[r²SCAN, with independent particles] Al₂RuZr₆ in P6̄2m: imaginary part of the film's refractive index at 365 nm = 2.81, film RI at 365 nm = 2.53
[r²SCAN with the gap of HSE06, with independent particles] MnCoSi4 in I41/acd: imaginary part of the film's refractive index at 365 nm = 2.35, film RI at 365 nm = 3.84
[r²SCAN, with independent particles] W₂₃Si₄₄Bi₈As₂ in Pmmm: imaginary part of the film's refractive index at 365 nm = 2.34, film RI at 365 nm = 3.73
[r²SCAN with the gap of HSE06, with independent particles] DySb3Se6 in P21/m: imaginary part of the film's refractive index at 365 nm = 2.76, film RI at 365 nm = 3.56
[r²SCAN with the gap of HSE06, with independent particles] BeGeAs₂ in I4̄2d: imaginary part of the film's refractive index at 365 nm = 1.22, film RI at 365 nm = 3.84
[r²SCAN, with independent particles] Pd₂Ba₂CsSi₁₅ in F4̄3m: imaginary part of the film's refractive index at 365 nm = 2.61, film RI at 365 nm = 3.72
[r²SCAN, with independent particles] PrMo2Si2C in P4/mmm: imaginary part of the film's refractive index at 365 nm = 2.76, film RI at 365 nm = 2.73
[r²SCAN+rVV10 with the gap of HSE06, with independent particles] RhAsSe in Pbca: imaginary part of the film's refractive index at 365 nm = 2.74, film RI at 365 nm = 4.11
[r²SCAN+rVV10 with the gap of HSE06, with independent particles] CdHgP₄ in C222₁: imaginary part of the film's refractive index at 365 nm = 2.24, film RI at 365 nm = 3.86
[r²SCAN+rVV10, with independent particles] W₄Ta₃GeSi₁₃ in C2: imaginary part of the film's refractive index at 365 nm = 2.64, film RI at 365 nm = 4.36
[r²SCAN, with independent particles] V3MoN4 in P-6m2: imaginary part of the film's refractive index at 365 nm = 3.15, film RI at 365 nm = 3.53
[r²SCAN, with independent particles] ReWTaTi in F4̄3m: imaginary part of the film's refractive index at 365 nm = 2.67, film RI at 365 nm = 3.39